{"compound": "a-InGaZnO (In:Ga:Zn = 3:2:1)", "system": "Zn atom (bonded to 4 O; 3.46 Å from the defect) at an O vacancy holding one H (charge +1; as H on metal; the missing O was bonded to 2 In and 1 Ga; nearest metals In at 1.9 Å, In at 2.1 Å, Ga at 2.7 Å, Ga at 3.1 Å and Ga at 3.4 Å)", "method": "r2SCAN", "remark": "not checked against measurements; a learned potential made the glass; without the cell's charged background, about 0.2 eV higher per unit of positive charge; with the core hole its sign may differ", "initial-state Zn 1s binding-energy shift (relative to its element's mean in the defect-free film) [eV]": 0.12, "initial-state Zn 1s binding-energy shift (relative to the same atom without the defect) [eV]": -0.04}
{"compound": "monoclinic HfO2", "space_group": "P21/c", "system": "Sr on Hf's site next to interstitial H, in its lowest form at each charge", "method": "r2SCAN", "remark": "the pair may not be bound; not checked against measurements", "relaxation volume (charge -3, Fermi level at the valence band top) [Å³]": 19.0, "relaxation volume (charge -3, Fermi level at the conduction band bottom) [Å³]": 16.4, "slope of the formation energy with tensile biaxial strain in the (001) plane (charge -3, Fermi level at the valence band top) [meV/%]": -300, "slope of the formation energy with tensile strain under uniaxial stress along [100] (charge -3, Fermi level at the valence band top) [meV/%]": -192}